Computed values

We ran hybrid DFT (HSE06) on GdGeKS4 (space group P21) and found that its calculated minimum direct band gap is 3.52 eV.
When AlCu2Pt (space group I-4m2) is calculated with DFT (r2SCAN), the DOS at the Fermi level is 0.32 per eV per atom.